First-principles data

## LaMnRu [Imma]
r2SCAN results
⟨V_Bader⟩(La): 21.6 Å³
⟨V_Bader⟩(Mn): 16.2 Å³
⟨V_Bader⟩(Ru): 22.5 Å³

## PbTi₂O₆ [C2/m, No. 12]
r2SCAN results
⟨V_Bader⟩(Pb): 14.2 Å³
⟨V_Bader⟩(Ti): 6.9 Å³
⟨V_Bader⟩(O): 13.4 Å³

## ScAgZn₁₄ [Amm2, No. 38]
r2SCAN results
⟨V_Bader⟩(Sc): 11.2 Å³
⟨V_Bader⟩(Ag): 18.8 Å³
⟨V_Bader⟩(Zn): 15.2 Å³

## BaSrPt₂Ga₂ [P3̄m1, No. 164]
r2SCAN results
⟨V_Bader⟩(Ba): 27.4 Å³
⟨V_Bader⟩(Sr): 19.1 Å³
⟨V_Bader⟩(Pt): 32.4 Å³
⟨V_Bader⟩(Ga): 20.4 Å³

## C₄H₆N₄ [C2/c, No. 15]
r2SCAN+rVV10 results
⟨V_Bader⟩(C): 9.0 Å³
⟨V_Bader⟩(H): 3.9 Å³
⟨V_Bader⟩(N): 14.5 Å³

## C₂₄H₂₄CuN₆O₁₄S₂ [P1̄, No. 2]
r2SCAN+rVV10 results
⟨V_Bader⟩(N): 14.3 Å³
⟨V_Bader⟩(H): 4.0 Å³
⟨V_Bader⟩(Cu): 10.8 Å³
⟨V_Bader⟩(C): 8.6 Å³
⟨V_Bader⟩(O): 17.2 Å³
⟨V_Bader⟩(S): 23.6 Å³

## HI₈ [P1̄, No. 2]
r2SCAN+rVV10 results
⟨V_Bader⟩(H): 5.1 Å³
⟨V_Bader⟩(I): 42.9 Å³

## C₁₆H₁₆N₆O₁₂ [P1̄, No. 2]
r2SCAN+rVV10 results
⟨V_Bader⟩(C): 8.5 Å³
⟨V_Bader⟩(H): 4.5 Å³
⟨V_Bader⟩(O): 16.9 Å³
⟨V_Bader⟩(N): 9.0 Å³

## U₂Pt₂Sn [P4₂/mnm, No. 136]
r2SCAN results
⟨V_Bader⟩(U): 20.3 Å³
⟨V_Bader⟩(Pt): 23.4 Å³
⟨V_Bader⟩(Sn): 25.5 Å³

## Mg2In2Te5 [P-3m1]
r2SCAN+rVV10 results
⟨V_Bader⟩(Mg): 6.8 Å³
⟨V_Bader⟩(In): 24.5 Å³
⟨V_Bader⟩(Te): 45.6 Å³

## Ti4NbRu3 [Pmmm]
r2SCAN results
⟨V_Bader⟩(Ti): 9.8 Å³
⟨V_Bader⟩(Nb): 18.9 Å³
⟨V_Bader⟩(Ru): 20.7 Å³

## CuMnRhSe₄ [Imma, No. 74]
r2SCAN results
⟨V_Bader⟩(Cu): 15.2 Å³
⟨V_Bader⟩(Mn): 10.6 Å³
⟨V_Bader⟩(Rh): 15.3 Å³
⟨V_Bader⟩(Se): 24.4 Å³

## SnB2S4 [P21/c]
r2SCAN results
⟨V_Bader⟩(Sn): 24.1 Å³
⟨V_Bader⟩(B): 3.6 Å³
⟨V_Bader⟩(S): 25.0 Å³

## Y₅ZrAs₆ [C2/m, No. 12]
r2SCAN results
⟨V_Bader⟩(Y): 15.4 Å³
⟨V_Bader⟩(Zr): 15.1 Å³
⟨V_Bader⟩(As): 32.2 Å³

## C₁₀H₂₀O₄ [P1̄, No. 2]
r2SCAN+rVV10 results
⟨V_Bader⟩(C): 7.4 Å³
⟨V_Bader⟩(H): 6.3 Å³
⟨V_Bader⟩(O): 14.1 Å³

## Pt₄BiP [C2/m, No. 12]
r2SCAN results
⟨V_Bader⟩(Pt): 18.4 Å³
⟨V_Bader⟩(Bi): 20.3 Å³
⟨V_Bader⟩(P): 11.8 Å³